First-principles data

Ba3Sr4O7 (space group Immm) by r2SCAN → ε_∞ 3.70, ionic part of the relative permittivity 32.9, optical index n 1.92, linear birefringence 0.007, below-gap reflectance 0.100, electronic dipole polarizability 30.0 Å³ per formula unit
BaY₂NiO₅ (space group Immm, orthorhombic) by r2SCAN+U → vibrational Helmholtz energy A_vib at 50 K 53 meV atom⁻¹, vibrational Helmholtz energy A_vib at 100 K 51 meV atom⁻¹, vibrational Helmholtz energy A_vib at 200 K 39 meV atom⁻¹, vibrational Helmholtz energy A_vib at 298 K 19 meV atom⁻¹, vibrational Helmholtz energy A_vib at 600 K -83 meV atom⁻¹, vibrational Helmholtz energy A_vib at 1000 K -274 meV atom⁻¹